rev-vdW-DF2//r²SCAN+rVV10 gives the ligand transfer O* + PCl3 → O-PCl2* + Cl*, which hands Cl to a top Si atom (originally bonded to 4 O) on amorphous SiO2 with 1.4 free OH per nm² (1.45 nm² cell) (remark: not checked against measurements; one patch of a glass that a learned potential made; the site is in a strained three-membered ring; the surface is metastable, as it has a lower form) an E(TS) − E(adsorbed state) of 1.38 eV, an apparent activation barrier relative to the separated reactants of 0.95 eV, a reverse reaction barrier of 2.22 eV and an Ea,overall (largest rise from any state to a later one) of 1.38 eV.
ωB97M-V//r²SCAN+rVV10 with a CCSD(T) cluster correction gives the reaction SiHCl3(g) + H* → SiHCl2* + HCl(g) (exchange with a surface group; the two bonds swap partners) at a surface Si atom on H-covered Si(001)-2×1 (2.36 nm² cell) (remark: not checked against measurements) a barrier height referenced to the adsorbed state of 2.18 eV, a relative energy of the transition state (zero = separated reactants) of 1.80 eV, a reverse activation energy from the adsorbed products of 1.46 eV and an overall barrier height, largest energy difference between any state and a later, higher one, counting desorption of 2.18 eV.
HSE06-D3(BJ)//r²SCAN+rVV10 with a ωB97M-V cluster correction gives the etch step (*N)Si(OH)3 + H2O(g) → *NH + Si(OH)4(g) (H2O breaking the last Si-N back bond; once the site has reacted with 2 H2O) on amorphous Si3N4 with NH2 and NH surface densities of 4.3 and 4.3 nm⁻² (at the Si that starts bonded to O at 1.62, O at 1.64, O at 1.64 and N at 1.75 Å, whose 1.75 Å bond breaks, 1.16 nm² cell) (remark: r2SCAN+rVV10 missed its lab check on barriers; its edge-sharing tetrahedra may be unusually reactive; one patch of a glass that a learned potential made; one site of one small amorphous model; the surface is metastable, as it has a lower form) an E_act (adsorbed reactants → TS) of 1.73 eV, a transition state energy ETS referenced to the free reactants of 1.26 eV and a reverse activation energy relative to the adsorbed products of 2.33 eV.